crystal & case & theory & remark & ¹⁷O quadrupolar coupling constant C_Q [MHz] & η (EFG) \\
\hline
amorphous oxide of Ga and Zn in the atomic ratio 5:1 & O atom (neighbours Ga at 1.84 Å (which has 5 O), Ga at 1.84 Å (4 O), Ga at 2.07 Å (4 O); 2.46 Å from the defect) at an O vacancy holding one H (charge -1; as H on metal; the missing O was bonded to 3 Ga; nearest metals Ga at 1.5 Å, Ga at 1.7 Å, Ga at 1.9 Å, Ga at 3.3 Å and Ga at 3.5 Å) & LAK on r²SCAN geometries & such values missed their lab check; a learned potential made the glass; metals trap two of the electrons, and in HSE06 such forms are almost never as stable as charge +1 & 4.96 & 0.76 \\